DFT results

According to HISS, a Si DB (back bonds: 2 Si, 1 O) + Cl near the HfSiO$_4$/Si(001) interface (in the silicon layer, 0.6 Å away from interface 2 with HfSiO$_4$, bottom (001) face) (remark: one site in one model; the site was built around H, so may be tight; a lower structure may be missing; not checked against measurements) has a binding energy E$_b$ referenced to an isolated Cl atom, positive for a bound state, with the defect charge unchanged at 0 of 3.69 eV, a binding energy referenced to a single Cl atom in vacuum (p-type limit with E$_F$ at the Si VBM, positive for exothermic binding) of 3.21 eV, a binding energy E$_b$ with respect to a free Cl atom (E$_F$ at Si mid-gap, E$_b$ > 0 if bound) of 3.69 eV and a binding energy E$_b$ with respect to a free Cl atom (E$_F$ at the Si CBM, E$_b$ > 0 if bound) of 3.69 eV.
At the HISS level, a regular Si-Si bond plus added chlorine in the near-interface region of SiO$_2$-covered Si(001) (model 2) (1.9 Å deep in Si, measured from interface 1) (remark: one site in one model; the defect moves or rebonds away from this site; its rebonding leaves an atom further out short of a bond; not checked against measurements) shows a binding energy E$_b$ referenced to an isolated Cl atom, positive for a bound state, with the defect charge unchanged at 0 of 1.60 eV and a binding energy E$_b$ with respect to a free Cl atom (E$_F$ at Si mid-gap, E$_b$ > 0 if bound) of 1.60 eV.